DFT results

r2SCAN+rVV10 gives the band of the symmetric Mo-O stretch of O bonded to In and Mo (one mode per cell) at the reacting site after the step MoO2Cl2 → MoO2Cl* + Cl* on bare InP(110) (1.5 nm² surface cell) (remark: the product may have lower forms) an average length of the bonds undergoing the stretching vibration of 1.722 angstrom and a Cartesian force constant of the bonded pair projected onto the bond axis of 39.3 eV/Å².
TASK gives Si on Ga's site with added H near the interface of Al2O3 on GaN(0001) (Al2O3/GaN interface 1, gallium-polar (0001) orientation of the GaN, 6.1 Å into the GaN) (remark: one site in one model; a metastable level in HSE06; the passivant doesn't stay bonded at the defect; the same calculation in HSE06 missed its lab check) a thermodynamic charge-state transition energy (+1/0) from the valence band top of GaN of 0.81 eV.
transition-state theory on RPBE//r2SCAN+rVV10 predicts that the etch step (*N)SnF3 + HCl(g) → *NH + SnClF3(g) (HCl breaking the last Sn-N back bond; once the site has reacted with 2 HF; Sn in place of the reacting Si atom; the site also has a dative bond to *NH; the site also has a dative bond to *NH2) on NH2/NH-terminated β-Si3N4(0001) (6.0 NH2/nm², 6.0 NH/nm²) (cell area 1.50 nm²) (remark: r2SCAN+rVV10 missed its lab check on barriers; a higher saddle may lie on the way; the saddle covers only a later part of the step) has a log₁₀[r(1 Torr, 250 °C)/s⁻¹] for reaction from the gas phase (r per free site) of -6.4 and a log₁₀[r(1 Torr, 600 °C)/s⁻¹] for reaction from the gas phase (r per free site) of -3.0.
PBEsol ΔSCF on HSE06+D3(BJ) geometries gives a Si atom (bonded to 4 O at 1.58 to 1.80 Å; 2.7 Å from the defect's centre; 3.8 Å into the amorphous SiO2 from the interface) at an O vacancy (charge +2; 1.8 Å into the amorphous SiO2 from the interface) in a stack of a-SiO2/ML-MoS2 (remark: atoms' shifts narrowly missed their lab check; one small model of the interface; includes a wider rearrangement of the stack; the frozen core made Si's shifts 12% too large in test molecules) a Si 2p binding energy shift relative to the average inside the defect-free amorphous SiO2 of 2.03 eV, a ΔE_init(Si 2p) relative to the mean binding energy inside defect-free a-SiO2 of 2.32 eV and a core-hole screening part of the silicon 2p XPS peak shift from the mean position inside the defect-free amorphous SiO2 layer of -0.29 eV.
LDA predicts that HfO2 in the tetragonal P42/nmc phase with 9.38% aluminum and 9.38% vanadium substitution on the cation sublattice (0 GPa, Hf26Al3V3O64 quasirandom supercell, single configuration) (remark: not checked against measurements; the tetragonal cell is distorted, and is tetragonal only on average) has an average high-frequency dielectric constant ε_∞ of 5.32.
r2SCAN on HSE06 geometries predicts that the point defect Cu_Ge in germanium-I (at the measured lattice, charge -1, spin 1, about C3v symmetry, nucleus: Ge with 1 Cu at 2.31 Å and 3 Ge at 2.45 Å, 2.31 Å from the atom with the most spin) (remark: the ground state is unsure; probably depends on the cell's size; sensitive to the k-mesh; rough, as it's sensitive to the k-mesh; the isotropic part lacks core polarization) has an a_iso(⁷³Ge) of 3.63 MHz and a ⁷³Ge anisotropic hf coupling A_aniso (A∥ = A_iso + 2A_aniso) of 0.08 MHz.
PBEsol on r2SCAN+rVV10 geometries gives a free-standing (100) slab of polar orthorhombic (Pca21) HfO2 with 6 cation layers (polar axis c, 1×2 cell, bare, 1 Y for Hf and 1 interstitial H per 51 Å² cell, dopants in the outermost cation layer) (remark: the same calculation in r2SCAN+rVV10 missed its lab check; the doped film is only metastable; the doped film is only metastable with the dopants in the middle) an Y segregation energy relative to the slab centre (negative if favourable) of -1.637 eV per Y.
r²SCAN gives the 11 non-hydroxyl O atoms (those within 4 Å of the defect) at interstitial H (charge -1; as a hydroxyl; nearest metals Ga at 2.4 Å, Ga at 2.4 Å, In at 2.8 Å, Ga at 2.9 Å and Ga at 3.0 Å) in a-InGaZnO (In:Ga:Zn = 1:2:1) (remark: not checked against measurements; a learned potential made the glass; it may ionize in a larger cell; metals trap two of the electrons, and in HSE06 such forms are almost never as stable as charge +1; includes a lasting rearrangement of the glass; without the cell's charged background, about 0.2 eV higher per unit of positive charge) a site-averaged initial-state O 1s CLBE shift relative to the same sites without the defect of 0.03 eV.
rev-vdW-DF2 predicts that the reaction SiH2I2* → SiHI2* + H* on Si-terminated IrSi(011) (axes b < a < c) precovered with 19.1 Ir per nm² (1.57 nm² cell) (remark: this method missed its lab check on clean surfaces' barriers; the saddle has no imaginary mode on a rigid slab; the surface itself rearranges) has a transition-state energy referenced to the vapour-phase reactant of -1.37 eV.
r2SCAN with half a core hole gives an O atom (neighbours Zn at 1.86 Å (which has 3 O), Ga at 1.87 Å (4 O), Ga at 1.89 Å (4 O); 3.33 Å from the defect) at an O vacancy (charge +2; the missing O was bonded to 2 In and 1 Ga; nearest metals In at 2.3 Å, In at 2.3 Å, Ga at 3.2 Å, Ga at 3.3 Å and Ga at 3.3 Å) in a-InGaZnO (In:Ga:Zn = 1:1:2) (convolved with a 1 eV broadening function, energies calibrated on the observed peak of ZnO) (remark: such values missed their lab check; a learned potential made the glass; includes a lasting rearrangement of the glass) a X-ray absorption onset E_onset at the O K edge (0.25 Mb criterion) of 532.31 eV, a center of gravity of the O K-edge absorption from 528 to 548 eV of 539.20 eV, an energy position of peak 1 of 3 in the O K-edge X-ray absorption near-edge structure of 535.9 eV, an O K-edge photoabsorption peak location (no. 2 of 3) of 537.6 eV and a position of the 3rd of 3 oxygen K-edge X-ray absorption peaks of 542.4 eV.
r2SCAN+rVV10 predicts that a loss peak (mostly the O-H stretch of weakly hydrogen-bonded OH bonded to Si; the lower in wavenumber of 2 such) in the infrared difference spectrum (after less before, reacting groups only, field normal to the surface, 20 cm-1 line width) of the step O-H* + Ru(EtCp)(dmpd) → O-Ru(dmpd)* + EtCpH (dmpd = 2,4-dimethylpentadienyl) on α-cristobalite SiO2(101) with 4.9 single silanols per nm² (1.6 nm² cell) (remark: such values missed their lab check in r2SCAN+rVV10; the product may have lower forms) has a harmonic vibrational wavenumber ν̃ of 3697 cm^-1.
ωB97X-D3(BJ) predicts that gaseous WO(CH3CH(CH3)O)F3 has an electric dipole moment of 4.69 D.
HSE06 predicts that the point defect Os_Zr in monoclinic zirconium(IV) oxide (P2_1/c) (charge +1, spin 3/2, about C1 symmetry, nucleus: O with 1 Os at 1.94 Å and 2 Zr at 2.23 to 2.25 Å, 1.94 Å from the atom with the most spin) has an oxygen-17 hyperfine interaction tensor eigenvalue closest to zero of -4.73 MHz, a principal component of A(¹⁷O) with the second-largest magnitude of 6.81 MHz, a largest-magnitude principal value of the ¹⁷O hyperfine tensor of -13.7 MHz and a core-polarization contribution to the ¹⁷O isotropic hyperfine coupling constant of 7.26 MHz.
HISS gives interstitial nitrogen near the interface of SiO2 on Si3N4 (on the a-SiO2 side, 1.2 Å from interface 1, bonds: 1 N at charge +3, 3 Si at charge -3) (remark: one site in one model; includes a wider rearrangement of the stack; the defect moves or rebonds away from this site; not converged with the cell's size; its depth differs with its charge; the same calculation in HSE06 missed its lab check) an E(-1/-3) − E_V, with E_V of amorphous Si3N4 of 3.33 eV.
r²SCAN gives an O atom (bonded to 2 Ga and 1 Zn; 2.60 Å from the defect) at an O vacancy (charge +2; the missing O was bonded to 2 Ga and 1 Zn; nearest metals Zn at 2.1 Å, Ga at 2.4 Å, Ga at 2.6 Å, Ga at 2.9 Å and Ga at 3.2 Å) in amorphous Ga-Zn-O with Ga:Zn = 5:1 (remark: such values missed their lab check; a learned potential made the glass) a ¹⁷O quadrupolar coupling constant C_Q of 4.86 MHz and an asymmetry η_Q of the quadrupole coupling tensor of 0.63.
rev-vdW-DF2 on r2SCAN+rVV10 geometries predicts that one O2 molecule on H-terminated porous monolayer h-BN (free-standing, ten-atom two-fused-ring pore, 8 rim atoms with one H each) (the two faces of the relaxed defect are inequivalent, one labelled upper) (remark: r2SCAN+rVV10 missed its lab check on the few such cases measured; the molecule can also react with the sheet; partly strain, at r2SCAN+rVV10's lattice constant) has a saddle-point energy for passage through the sheet, referenced to the gas phase of 0.037 eV and an E_b for crossing the sheet from the upper-side physisorption well of 0.144 eV.